Calculated properties

Crystal	Space group	Case	Method	Remark	Highest-frequency Γ mode without LO–TO splitting [cm⁻¹]
CsRbCu2BrCl3	Cm	-	PBEsol	without LO-TO splitting	244
Cs2ScCl5	P4/mmm	-	PBEsol	without LO-TO splitting	312
Mg3Hf4Zr2	P-1	at 1 GPa	PET-MAD-S 1.6 (machine-learned potential)	without LO-TO splitting	233
PbZnSnTe3	Imm2	on the lattice of PbCdSnTe3	r2SCAN	without LO-TO splitting	140
CdScS2	R-3m	-	HSE06	without LO-TO splitting	326
PbCd3TeSSe2	Cm	-	MACE-MPA-0 (machine-learned potential)	without LO-TO splitting	222
Pb3HgSn2Te6	Amm2	-	PET-OMAD-S (machine-learned potential)	without LO-TO splitting	110
B2 PdAl	Pm-3m	-	LDA	without LO-TO splitting	243
Ag2InAlSe4	I-4	-	HSE06	without LO-TO splitting	348
YAu2Si2	I4/mmm	-	HSE06	without LO-TO splitting	485
MgTlO6I	P312	-	LDA	without LO-TO splitting	698
CsLiI2	P4/nmm	uniaxially strained by +1.5% along [001]	GAM	without LO-TO splitting	319
Sr2Rh	Fm-3m	-	HSE06	without LO-TO splitting	124
MgAg2SiS4	I-4	-	PET-MAD-S 1.6 (machine-learned potential)	without LO-TO splitting	478
HgSnCl6	R-3	-	SevenNet-l3i5 (machine-learned potential)	without LO-TO splitting	292
ZrSeTe	P-3m1	-	rVV10	without LO-TO splitting	230
Ca2Ag3Au	R-3m	lattice fixed to that of Ca2Pd3Au	PET-OMat-S (machine-learned potential)	without LO-TO splitting	242
LuWN3	P21/m	-	r2SCAN	without LO-TO splitting	964
ScAgF4	P4/mmm	-	r2SCAN+D3(BJ)-ATM	without LO-TO splitting	468
BaMgS2O8	R-3	-	PBEsol	without LO-TO splitting	1142
Zn5S3Te2	C2	uniaxially strained by -3% along [010]	HSE06	without LO-TO splitting	308
PtIn2	Fm-3m	under biaxial strain of +2.4% in the (111) plane, other dimensions fixed	PBEsol	without LO-TO splitting	126
Ca2AuCu	P4/mmm	-	PBEsol	without LO-TO splitting	205
ZrTiFeAl3	R3m	-	PET-OMat-S (machine-learned potential)	without LO-TO splitting	482